Simulation summary

| crystal | symmetry | case | functional | result |
|---|---|---|---|---|
| Ag2HgGeTe2Se2 | C2 | interstitial Na | the study of a defect (r²SCAN+rVV10, against HSE06's band edges) | defect's formation energy in mid-gap, under the growth that favours it 0.74 eV; interstitial's formation energy in mid-gap, from its element -1.35 eV |
| ZrSnO4 | Cmmm | La on Zr's site | the study of a defect (r²SCAN, against HSE06's band edges, with one trapped carrier's self-interaction removed) | defect's formation energy in mid-gap, under the growth that favours it 2.25 eV |
| β-Ga2O3 | C2/m | Zn on Ga's site | the study of a defect (r²SCAN, against HSE06's band edges, with one trapped carrier's self-interaction removed) | defect's formation energy in mid-gap, under the growth that favours it 1.46 eV |
| moganite (SiO2) | C2/c | interstitial Na | the study of a defect (r²SCAN, against HSE06's band edges, with one trapped carrier's self-interaction removed) | defect's formation energy in mid-gap, under the growth that favours it -0.06 eV; interstitial's formation energy in mid-gap, from its element -1.01 eV |
| SnTa2O6 | C2/c | Ta on Sn's site | the study of a defect (r²SCAN, against HSE06's band edges) | defect's formation energy in mid-gap, under the growth that favours it 2.95 eV; defect's formation energy in mid-gap on its cheapest site, under the growth that favours it 2.95 eV |
| BaV8O21 | P-1, no. 2 | silicon at the vanadium position (Si(V)) | the study of a defect (r²SCAN, against HSE06's band edges) | defect's formation energy in mid-gap, under the growth that favours it 2.00 eV |
| Cu2HgSiTe2Se2 | C2 | interstitial Ni | the study of a defect (r²SCAN+rVV10, against HSE06's band edges) | defect's formation energy in mid-gap, under the growth that favours it 1.82 eV; interstitial's formation energy in mid-gap, from its element 1.17 eV |
| Ag3Cu3P2S8 | P1, no. 1 | palladium at the silver position (Pd(Ag)) | the study of a defect (r²SCAN, against HSE06's band edges) | defect's formation energy in mid-gap, under the growth that favours it 1.03 eV |